Computed values

Compound; Symmetry; System; Functional; Conduction-band effective mass [m_e]
Mg4GeBr4; P-43m; -; DFT-r2SCAN; 0.15
InSc3Y2N6; Cm; under biaxial strain of -2.4% in the (001) plane; DFT-PBE; 0.25
HfSiO4; P2; uniaxial strain ε = -1.5% along [010]; DFT-PBE; 0.58
ReSSe; P-1; under biaxial strain of +1% in the (001) plane; DFT (LDA); 0.69